Within r2SCAN+rVV10, La$_3$AsTe$_6$ [Cmc2$_1$] is found to have an arsenic electric field gradient (V$_{zz}$) of 3.65 ×10²¹ V/m², an arsenic electric field gradient (EFG) asymmetry parameter of 0.66, an As quadrupolar coupling magnitude of 27.4 MHz and a highest NQR transition frequency for As of 14.7 MHz.
Within r2SCAN+rVV10, BaSrPtAl [R3m] is found to have a barium electric field gradient (V$_{zz}$) of -8.05 ×10²¹ V/m², a barium electric field gradient (EFG) asymmetry parameter of 0.00, a Ba quadrupolar coupling magnitude of 46.0 MHz, a highest NQR transition frequency for Ba of 23.0 MHz, a strontium electric field gradient (V$_{zz}$) of -0.67 ×10²¹ V/m² and a strontium electric field gradient (EFG) asymmetry parameter of 0.00.
Within r2SCAN+U, CeHf$_2$MoO$_8$ [Cmmm] is found to have a hafnium electric field gradient (V$_{zz}$) of 21.5 ×10²¹ V/m², a hafnium electric field gradient (EFG) asymmetry parameter of 0.05, a Hf quadrupolar coupling magnitude of 1751 MHz, a highest NQR transition frequency for Hf of 375 MHz, a molybdenum electric field gradient (V$_{zz}$) of -17.6 ×10²¹ V/m² and a molybdenum electric field gradient (EFG) asymmetry parameter of 0.14.
Y$_3$NiPt$_2$Zn$_3$ [P$\bar{6}$2m] was studied in DFT-r2SCAN, where its yttrium electric field gradient (V$_{zz}$) equals 2.25 ×10²¹ V/m², its yttrium electric field gradient (EFG) asymmetry parameter equals 0.91, its nickel electric field gradient (V$_{zz}$) equals 1.13 ×10²¹ V/m², its nickel electric field gradient (EFG) asymmetry parameter equals 0.00, its Ni quadrupolar coupling magnitude equals 4.44 MHz and its highest NQR transition frequency for Ni equals 2.22 MHz.
Ti$_4$CSb$_2$ [Pbam] was studied in DFT-r2SCAN, where its carbon electric field gradient (V$_{zz}$) equals -1.14 ×10²¹ V/m², its carbon electric field gradient (EFG) asymmetry parameter equals 0.12, its antimony electric field gradient (V$_{zz}$) equals -12.7 ×10²¹ V/m², its antimony electric field gradient (EFG) asymmetry parameter equals 0.35, its Sb quadrupolar coupling magnitude equals 166 MHz and its highest NQR transition frequency for Sb equals 48.7 MHz.
Within DFT-r2SCAN, Ag$_3$(AsF$_6$)Cl$_2$ [C2/m] is found to have an arsenic electric field gradient (V$_{zz}$) of -1.20 ×10²¹ V/m², an arsenic electric field gradient (EFG) asymmetry parameter of 0.59, an As quadrupolar coupling magnitude of 9.04 MHz, a highest NQR transition frequency for As of 4.77 MHz, a chlorine electric field gradient (V$_{zz}$) of 7.84 ×10²¹ V/m² and a chlorine electric field gradient (EFG) asymmetry parameter of 0.55.
Within DFT-r2SCAN, K$_2$PbF$_6$ [P$\bar{3}$m1] is found to have a potassium electric field gradient (V$_{zz}$) of -1.16 ×10²¹ V/m², a potassium electric field gradient (EFG) asymmetry parameter of 0.00, a K quadrupolar coupling magnitude of 1.69 MHz, a highest NQR transition frequency for K of 0.844 MHz, a lead electric field gradient (V$_{zz}$) of 11.9 ×10²¹ V/m² and a lead electric field gradient (EFG) asymmetry parameter of 0.00.
CaZnNiF$_6$ [P4$_2$nm] was studied in r2SCAN+U, where its calcium electric field gradient (V$_{zz}$) equals 2.33 ×10²¹ V/m², its calcium electric field gradient (EFG) asymmetry parameter equals 0.04, its Ca quadrupolar coupling magnitude equals 2.30 MHz, its highest NQR transition frequency for Ca equals 0.493 MHz, its zinc electric field gradient (V$_{zz}$) equals 1.67 ×10²¹ V/m² and its zinc electric field gradient (EFG) asymmetry parameter equals 0.10.
Within DFT-r2SCAN, Sc2Pd5Zn [Pbam] is found to have a scandium electric field gradient (V$_{zz}$) of -0.42 ×10²¹ V/m², a scandium electric field gradient (EFG) asymmetry parameter of 0.52, a Sc quadrupolar coupling magnitude of 2.24 MHz, a highest NQR transition frequency for Sc of 0.467 MHz, a zinc electric field gradient (V$_{zz}$) of 2.52 ×10²¹ V/m² and a zinc electric field gradient (EFG) asymmetry parameter of 0.05.
Ca$_2$YGa$_6$ [P6/mmm] was studied in DFT-r2SCAN, where its gallium electric field gradient (V$_{zz}$) equals 3.15 ×10²¹ V/m², its gallium electric field gradient (EFG) asymmetry parameter equals 0.20, its Ga quadrupolar coupling magnitude equals 13.0 MHz and its highest NQR transition frequency for Ga equals 6.55 MHz.
Within DFT-r2SCAN, Y$_4$RuIn$_3$ [P4/mmm] is found to have a ruthenium electric field gradient (V$_{zz}$) of 3.71 ×10²¹ V/m², a ruthenium electric field gradient (EFG) asymmetry parameter of 0.00, a Ru quadrupolar coupling magnitude of 41.3 MHz and a highest NQR transition frequency for Ru of 12.4 MHz.
Within r2SCAN+rVV10, Rb$_4$IrSbCl$_{12}$ [P4/mmm] is found to have a rubidium electric field gradient (V$_{zz}$) of -1.30 ×10²¹ V/m², a rubidium electric field gradient (EFG) asymmetry parameter of 0.33, a Rb quadrupolar coupling magnitude of 4.18 MHz, a highest NQR transition frequency for Rb of 2.13 MHz, an antimony electric field gradient (V$_{zz}$) of 0.92 ×10²¹ V/m² and an antimony electric field gradient (EFG) asymmetry parameter of 0.00.